Computed values

r2SCAN meta-GGA gives a dilute solid solution of aluminum in V5Se4 in C2/m, No. 12 (remark: it replaces V; with a chemical potential of 0.0 eV for the replaced atom) a solution energy E_sol (elemental solute reference) of 0.78 eV.
r2SCAN meta-GGA gives the (11-20) surface of Zn2SiO4 in R-3 (ending in half a plane of O over 2 O and Zn2Si) an outward relaxation of surface O atoms relative to the slab center of -0.06 angstrom.
r²SCAN with HSE06 band edges predicts that a nitrogen dopant on an oxygen site (N_O) in brannerite-type magnesium metavanadate (crystallographic site 4i, (x, y, z) = (0.31, 0, 0.44)) has a full width at half maximum of the emission band at room temperature for electron capture at charge 0 of 0.60 eV.
r²SCAN with HSE06 band edges predicts that interstitial O in MgCrO4 in Cmcm has a ZPL (e⁻ capture at q = +1) of 2.58 eV, a Franck–Condon shift for electron capture at charge +1 of 1.27 eV, an emission maximum assuming radiative electron capture by a center of charge +1 of 1.31 eV and a full width at half maximum of the emission band at room temperature for electron capture at charge +1 of 0.72 eV.
HSE06 hybrid DFT gives a (001)-oriented low-temperature monoclinic barium bismuthate surface in P2_1/c, No. 14 (O termination above 2 Ba, from the bulk band edges) an ionization potential (IP) of 2.96 eV.
r2SCAN meta-GGA gives a neutral vacant palladium site (Va_Pd) in LaPd in Cmcm, No. 63 (under palladium-rich conditions) an unrelaxed defect formation energy of 2.03 eV and a net moment change of 0.0 μB.
HSE06 hybrid DFT predicts that a (100)-oriented lanthanum zirconate surface in Cmc2_1, No. 36 (La2Zr2O7 termination above La2Zr2O7, from the bulk band edges) has an ionization potential (IP) of 6.07 eV.
r2SCAN meta-GGA gives a dilute solid solution of gallium in NiPt3Si4 in P2_1/m, No. 11 (remark: it replaces Si) a heat of solution ΔH_sol at the solubility limit of -0.07 eV and a misfit volume ΔV of 1.0 Å³ per solute atom.
r²SCAN with HSE06 band edges predicts that F on S's site in AgZnPS4 in Pna21 (site 4a at 0.17 0.95 0.85) has a (+/-) defect level above the top of the valence band of 1.87 eV and a (+/-) defect level below the bottom of the conduction band of 1.52 eV.
HSE06 hybrid DFT gives a complex of a fluorine dopant on an oxygen site and a nitrogen dopant on an oxygen site (F_O–N_O) in anatase titanium dioxide in I4_1/amd, No. 141 (remark: F_O–N_O(+8) may not be converged; F_O–N_O(+6) has rearranged away from the named sites; F_O–N_O(+6) may not be converged) a (8+/6+) defect level above the top of the valence band of 0.82 eV and a (8+/6+) defect level below the bottom of the conduction band of 2.83 eV.
HSE06 hybrid DFT predicts that BiSe2 in C2/m has a computed bandgap in the monolayer limit of 1.56 eV.
r2SCAN meta-GGA predicts that a (110)-oriented Ru2HfSi surface in Fm-3m, No. 225 (Ru2HfSi termination above Ru2HfSi, from the bulk band edges) has a CBM depth below vacuum of 3.44 eV.
r²SCAN with HSE06 band edges gives a gallium dopant on a beryllium site (Ga_Be) in wurtzite beryllium selenide in P6_3mc, No. 186 an emission bandwidth at room temperature for hole capture by a center of charge 0 of 0.42 eV.
r²SCAN+rVV10 with HSE06 band edges gives a silicon dopant on a carbon site (Si_C) in pentacene in P2_1, No. 4 (site 2a: 0.45 0.62 0.85) an unpaired-spin count for q = 0 of 0.00 and an unpaired-spin count for q = -1 of 1.
r2SCAN meta-GGA predicts that the (100) surface of CsNH2SO3 in P21/c (ending in O over Cs, from the bulk band edges) has an ionization potential (IP) of 6.50 eV.
r²SCAN+U predicts that a (110)-oriented ordered Sr0.5Ca0.5MnO3 surface in Pmc2_1, No. 26 (O termination above a half-occupied layer of Mn and O) has an occupied surface-state energy relative to the VBM of 0.16 eV and an isotropic surface stress f (tensile positive) of -0.8 N/m.